Simulation summary

Crystal, System, Functional, Remark, Result
clean TiN(100), "reaction [CH3O3S]* + MoO2Cl2 → Cl* + [CH3O3S]MoO2Cl* at a full inhibitor layer of methanesulfonic acid (bound by MeSO3H → CH3SO3* + ½ H2; 5.6 per nm²), cell footprint 1.78 nm²", optB88-vdW//r2SCAN+rVV10, "not checked against measurements; from a constrained structure, not a true saddle; its electronic state is in doubt", ΔE‡ (from the adsorbed state) 4.62 eV
amorphous HfO2 with 6.7×10¹⁴ OH/cm², "reaction [C5H7O2]* + HfCpCl3 → Cl* + [C5H7O2]Hf(C5H5)Cl2* (HfCpCl3 = trichloro(cyclopentadienyl)hafnium) at a full inhibitor layer of acetylacetone (enol) (bound by Hacac + OH* → C5H7O2* + H2O; 3.3 per nm²), 1.19 nm² supercell, gas pressure 10 Pa", transition-state theory on rev-vdW-DF2//r2SCAN+rVV10, "not checked against measurements; from a constrained structure, not a true saddle; one patch of a glass that a learned potential made; the true top may be higher; with estimated vibrations", "Arrhenius Ea of the reaction from the adsorbed state at 250 °C 1.43 eV; decadic logarithm of the rate coefficient in s⁻¹ for reaction out of the adsorbed state at 250 °C -1.8; log10 of the forward turnover frequency in s⁻¹ at 250 °C, neglecting the reverse reaction -11.7"
amorphous SiO2 with 4.1×10¹⁴ OH/cm², "MoO2Cl2 adsorbed on a full inhibitor layer of phenylphosphonic acid (bound by PhPO3H2 + OH* → PC6H6O3* + H2O; 3.4 per nm²), cell footprint 1.45 nm²", ωB97M-V//r2SCAN+rVV10, not checked against measurements; one patch of a glass that a learned potential made; the slab has a lower form, "adsorption energy of the intact molecule, negative when bound -1.26 eV"
clean W(110), "reaction [C4H9S]* + TaCl5 → Cl* + [C4H9S]TaCl4 at a full inhibitor layer of butanethiol (bound by BuSH → C4H9S* + ½ H2; 6.1 per nm²), less one molecule per cell,, cell footprint 1.48 nm²", rev-vdW-DF2//r2SCAN+rVV10, not checked against measurements; other bonds change too; the reference layer relaxed to a lower form, reaction energy from the separated reactants to the separated products 1.09 eV
clean Ru(0001), "reaction Ru(EtCp)2 → C14H17Ru* + H* (by C-H scission; Ru(EtCp)2 = bis(ethylcyclopentadienyl)ruthenium) at a full inhibitor layer of p-toluidine (bound by toluidine → C7H8N* + ½ H2; 1.9 per nm²), less one molecule per cell,, cell footprint 1.57 nm²", rev-vdW-DF2//r2SCAN+rVV10, not checked against measurements; a higher saddle may lie on the way, "apparent activation energy relative to the separated reactants -0.86 eV; ΔE‡ (from the adsorbed state) 1.10 eV; ΔE‡ shift of the TS level by the inhibitor (inhibited − uninhibited, best site on each) 0.98 eV"